{"formula": "Cd-doped wurtzite ZnO with Cd on 25% of cation sites", "case": "(0001) film at 0% biaxial strain, one quasi-random Zn36Cd12O48 cell, single domain", "xc": "DFT (LDA)", "remark": "the same calculation in r2SCAN+rVV10 missed its lab check; the gap is narrow, which makes responses unsure", "d33,f (clamped film, out-of-plane) [pm/V]": 7.19}
{"formula": "polar orthorhombic (Pca21) HfO2 with Lu on 6.25% of the cation sites and compensating vacancies on 1.56% of the O sites", "case": "(111) film at +2% biaxial strain, one quasi-random Hf30Lu2O63 cell, single domain, axis 1 the long one and 3 along the polarization as counted from fluorite", "xc": "DFT (PBEsol)", "remark": "not checked against measurements", "d33,f (clamped film, out-of-plane) [pm/V]": 0.27}
{"formula": "cation-codoped polar orthorhombic HfO2 containing Si (3.12% of cation sites) and Ce (3.12% of cation sites)", "case": "stress-free, one quasi-random Hf30SiCeO64 cell, single domain, axis 1 the long one and 3 along the polarization as counted from fluorite", "xc": "r2SCAN+rVV10", "remark": "not checked against measurements", "substrate-clamped piezoelectric response d33,f along c [pm/V]": -3.94}
{"formula": "ZrO2:Ca (Pca2₁, 6.25% cation-site substitution, 3.12% of O sites vacant for charge balance)", "case": "(111) film at 0% biaxial strain, one quasi-random Zr30Ca2O62 cell, single domain, axis 1 the long one and 3 along the polarization as counted from fluorite", "xc": "r2SCAN+rVV10", "remark": "not checked against measurements; the polar phase is strongly distorted", "d33,f (clamped film, out-of-plane) [pm/V]": 3.41}
{"formula": "Ca/Si co-substituted wurtzite GaN with cation-site fractions of 8.33% Ca and 8.33% Si", "case": "(0001) film at 0% biaxial strain, one quasi-random Ga40Ca4Si4N48 cell, single domain", "xc": "r2SCAN+rVV10", "remark": "this method missed its lab check", "d33,f (clamped film, out-of-plane) [pm/V]": 2.32}